Simulation summary

non-SCC DFTB (tight binding) gives coesite (SiO₂) (uniaxially strained by -1.6% along [001]) a strain energy Es of 0.984 meV atom⁻¹ and a σ (uniaxial, tension positive) of -1.722 GPa.